formula, space group, system, method, remark, result
bare TiN(100), -, "reaction [C4H9S]* + WCl5 → Cl* + [C4H9S]WCl4 at a full inhibitor layer of butanethiol (bound by BuSH → C4H9S* + ½ H2; 5.6 per nm²), less one molecule per cell,, 1.78 nm² cell, gas at 10 Pa", transition-state theory on optB88-vdW//r2SCAN+rVV10, "not checked against measurements; from a constrained structure, not a true saddle; in the adsorbed product the ligand only bridges to the surface; other bonds change too; the reference layer relaxed to a lower form; the top may be a constrained point on the way into the layer; with estimated vibrations", log10 of the backward rate constant (s⁻¹) at 400 °C 6.2
the reaction Ru(EtCp)2* → Ru(cyclo[C(CHCH3)CHCHCHCH])(EtCp)* + H* on Ru(0001) precovered with 3.8 NH per nm², -, 1.59 nm² cell, optB88-vdW//rev-vdW-DF2, the same calculation in rev-vdW-DF2 missed its lab check on clean surfaces' barriers, "transition-state energy relative to the adsorbed reactant 0.77 eV; change in transition-state energy from the clean surface, with both energies relative to the gas 0.66 eV"
a-InGaO (In:Ga = 1:1), -, "In atom (with a share of the trapped electrons; neighbours O at 2.08, 2.14, 2.19 and 2.21 Å; nearest metal In at 2.93 Å; 2.53 Å from the defect) at interstitial H (charge -1; as a hydroxyl; nearest metals Ga at 2.3 Å, In at 2.5 Å, In at 2.7 Å, In at 2.7 Å and In at 2.9 Å)", r2SCAN, "not checked against measurements; a learned potential made the glass; metals trap two of the electrons, and in HSE06 such forms are almost never as stable as charge +1; without the cell's charged background, about 0.2 eV higher per unit of positive charge; with the core hole its sign may differ", initial-state chemical shift of the In 1s binding energy from its mean in the defect-free film 0.13 eV; initial-state In 1s core-level binding energy shift relative to the same atom in the defect-free structure -0.09 eV
damiaoite (PtIn2), -, after r2SCAN structural relaxation, PBEsol + Boltzmann transport with a constant mean free path, the same calculation in r2SCAN missed its lab check, low-field ordinary Hall constant at 295 K (positive if hole-like) 0.638 ×10⁻¹⁰ m³/C
amorphous In-Ga-Zn-O (In:Ga:Zn = 3:1:2), -, "In atom (bonded to 6 O at 2.13 to 2.42 Å), quenched, defect-free, sample ID 7", r2SCAN, "such values missed their lab check, which had only other elements; a learned potential made the glass", ¹¹⁵In quadrupolar coupling constant C_Q 244 MHz; EFG tensor asymmetry 0.33
Ta, Im-3m, "Mg on Ta's site at the 1/2⟨111⟩ edge dislocation, Burgers vector 1/2⟨111⟩, line along ⟨112⟩, glide plane (110), one defect per 8.0 Å of line", PBEsol, -, Mg nearest-neighbour distance at the dislocation core 2.88 angstrom; net charge of Mg at the dislocation core from Löwdin population analysis 1.17 e; distance of the lowest-energy site from the dislocation core centre 1.9 angstrom; percentage excess in Voronoi volume at its preferred site in the pristine core 11.4 %
amorphous In-Ga-Zn-O (In:Ga:Zn = 4:1:1), -, "O atom (neighbours Ga at 1.96 Å (which has 4 O), Zn at 2.01 Å (4 O), In at 2.05 Å (4 O); 1.81 Å from the defect) at an O vacancy (charge +2; the missing O was bonded to 3 In and 1 Ga; nearest metals Ga at 1.6 Å, In at 2.1 Å, In at 2.5 Å, In at 2.8 Å and In at 3.3 Å), 1 eV broadening applied, energy calibrant: measured ZnO peak", r2SCAN with a full core hole, not checked against measurements; a learned potential made the glass, "O K-edge XAS peak cross-section (1st of 4 peaks) 1.07 Mb; peak absorption cross section at the oxygen K edge (2nd peak out of 4) 0.67 Mb; σ_peak (O K-edge XAS, peak 3 of 4) 0.47 Mb; O K-edge absorption cross section at the 4th of 4 peaks 0.54 Mb"
PtPb3Bi, "P42/mnm, no. 136", after r2SCAN structural relaxation, HSE06, "without dispersion, so weakly bound layers or chains may lie too far apart", Sharvin conductance per unit area through the (001) plane 0.433 ×10¹⁵ S/m²; Sharvin conductance per unit area through the (100) plane 0.282 ×10¹⁵ S/m²; Sharvin conductance per unit area through the (110) plane 0.277 ×10¹⁵ S/m²; Sharvin conductance per unit area through the (101) plane 0.422 ×10¹⁵ S/m²; Sharvin conductance per unit area through the (111) plane 0.410 ×10¹⁵ S/m²
α-aluminum(III) oxide, "R-3c, no. 167", "iron in an interstitial position (Fe_i), charge state +2, free-carrier scattering neglected, defect concentration 1 × 10²⁰ cm⁻³", PBEsol (partly with r2SCAN force constants) + T-matrix and Boltzmann transport, the same calculation in r2SCAN missed its lab check on dopants that give free carriers; the defect's scattering is probably a little low, defect contribution to the mean phonon scattering rate at 2 THz 1.3 ns⁻¹; defect contribution to the mean phonon scattering rate at 3 THz 6.8 ns⁻¹; defect contribution to the mean phonon scattering rate at 4 THz 24 ns⁻¹; defect contribution to the mean phonon scattering rate at 6 THz 170 ns⁻¹; defect contribution to the mean phonon scattering rate at 8 THz 180 ns⁻¹; defect contribution to the mean phonon scattering rate at 12 THz 190 ns⁻¹
"dried a-SiO2 with strained, exposed Si sites and 1.4 free OH/nm²", -, "inhibitor layer of aniline (bound by aniline → C6H6N* + H*, opening a bond of the surface), lateral cell area: 1.45 nm²", rev-vdW-DF2//r2SCAN+rVV10, r2SCAN+rVV10 missed its lab check on layers' densities and losses; one more molecule would fit; one patch of a glass that a learned potential made; sensitive to the site; the slab has a lower form, number of molecules per unit area at saturation (until sites run out or further molecules gain over 1.2 eV less than the first) 1.4 molecules per nm²
gaseous Co(OH), -, name: hydroxocobalt, B2GP-PLYP-D3(BJ)//ωB97X-D3(BJ), "not checked against measurements; not a one-electron transition, so may not be a spectrum's first strong band", vertical IP 7.88 eV
amorphous Si3N4 with surface densities of 4.3 NH2 and 4.3 NH per nm², -, "reaction N-H* + Ti(NMe2)4 → N-Ti(NMe2)3* + HNMe2 (Ti(NMe2)4 = tetrakis(dimethylamido)titanium) at a full inhibitor layer of acetylacetone (enol) (bound by Hacac + NH2* → C5H7O2* + NH3; 3.4 per nm²), lateral cell area: 1.16 nm²", rev-vdW-DF2//r2SCAN+rVV10, "not checked against measurements; from a constrained structure, not a true saddle; its edge-sharing tetrahedra may be unusually reactive; one patch of a glass that a learned potential made; the slab has a lower form", "E_TS relative to the separated reactants 6.61 eV; activation barrier from the adsorbed state 7.27 eV; ΔE_TS, inhibited minus uninhibited surface, each at its best site 6.88 eV"
formation of CuHClI from CuI and HCl by gas-phase oxidative addition, -, -, r2SCAN-D4//ωB97X-D3(BJ), "the same calculation in ωB97M-V missed its lab check on transition metals' reaction enthalpies; a species has a lower, rearranged form; the path may end in a higher isomer of the product; a species is a high-lying triplet, not what would really form", molar reaction enthalpy Δ_rH at T = 298 K 88.8 kJ mol⁻¹
C, Fd-3m, "Ge on C's site, in its lowest form at each charge", HSE06, -, "principal value of the isotropic elastic dipole tensor, P, for q = 0 (positive = expansive) 31.8 eV"
Al(CH2CHCH2)Cl2(a) → Al(CH2CHCH2)Cl(a) + Cl(a) on CoAl(110)-Al/Co, -, -, harmonic transition-state theory on optB88-vdW//rev-vdW-DF2, the same calculation in rev-vdW-DF2 missed its lab check on barriers, "log10 of the forward rate constant in s⁻¹ at 200 °C 10.8; log10 of the forward rate constant in s⁻¹ at 300 °C 11.1; log10 of the forward rate constant in s⁻¹ at 400 °C 11.3; log10 of the reverse rate constant in s⁻¹ at 300 °C, per site at unit coverages 10.5; log10 of the reaction probability per incident gas molecule at 300 °C 0.0"
the gas-phase reaction SiEtF3 → SiF3 + Et, -, -, ωB97M(2)//PBE0-D3(BJ), -, bond dissociation energy at 298 K (as an enthalpy) 411.9 kJ mol⁻¹
wurtzite-type GaN with yttrium substituted on 8.33% of the cation sites, -, "(0001) thin film, -1% epitaxial strain, one Ga44Y4N48 SQS supercell, lowest unconstrained path found for ferroelectric switching of 48 f.u.", r2SCAN, not checked against measurements, polarization reversal barrier 98.0 meV per formula unit
indium gallium zinc oxide (InGaZnO4), "P2/m, no. 10", "silicon–vacancy defect pair (Si_Ga–V_Zn), ordered cation arrangement, most stable geometry at each charge q", HSE06, not checked against measurements, "lowest eigenvalue of the elastic dipole tensor in charge state -1, with the Fermi level at the VBM (positive for lattice expansion) -5.3 eV; middle eigenvalue of the elastic dipole tensor, charge state -1, E_F at the valence band maximum (positive for lattice expansion) -4.0 eV; most positive principal value of the elastic dipole tensor for charge state -1, Fermi level pinned at the VBM (positive for an expansive defect) -0.9 eV"
hexagonal GaN (P63mc) with Sn substituting for 6.25% of the Ga atoms (2.7×10²¹ cm⁻³), -, "periodic neutral impurities, r2SCAN lattice of the undoped host, spin-orbit coupling neglected", r2SCAN, not checked against measurements, "E_F − E_C (rigid-band approximation, undoped host at the same electron concentration) 1.883 eV; Fermi-level density of states N(E_F) for the same number of electrons in rigid host bands 3.7e+21 per eV per cm³"
Langmuir–Hinshelwood step Al(CH3)2* + RhCl(CO)2* → Al(CH3)2Cl* + Rh(CO)2* on Rh(111), -, -, rev-vdW-DF2, -, Rh-Cl separation at the saddle point for the dissociating bond 2.75 angstrom; forming Al-Cl bond distance at the TS 2.62 angstrom; modulus of the imaginary harmonic frequency of the transition structure on a rigid slab 72 cm-1; q_Bader(ads) at the TS 0.51 e; ΔE_ZPE‡ for the forward reaction -0.01 eV
MgO, Fm-3m, Sc on Mg's site, DD-RSH-CAM, this method missed its lab check on levels, full width at half maximum of the emission band at 300 K for hole capture at charge 0 0.82 eV
amorphous WO3 with 4.1 OH per nm² (a model of tungsten's native oxide), -, "ethanol adsorbed, 1.46 nm² cell", r2SCAN+rVV10, one patch of a glass that a learned potential made, Δμ per cell on adsorption (positive for positive end outward) 0.44 e Å; zero-point vibrational energy correction to E_ads 0.08 eV; adsorption entropy from harmonic vibrational frequencies at 250 °C and 1 bar -183 J/(mol K)
the gas-phase ion-pair formation e⁻ + AlH2Cl → AlHCl⁺ + H⁻ + e⁻, -, -, PBE0-D3(BJ)//ωB97X-D3(BJ), not checked against measurements, thermochemical threshold at 0 K 10.30 eV
clean InN (11-20), -, "reaction Be (adatom) + In (top layer) → Be (top layer) + In (adatom) (an adatom's exchange into the top layer), 1.40 nm² slab cell", rev-vdW-DF2//r2SCAN+rVV10, not checked against measurements, "activation energy barrier (E_a) 0.37 eV; backward barrier from an intermediate 2.76 eV; energetic span δE, max(E_j − E_i) with state j after state i 0.43 eV"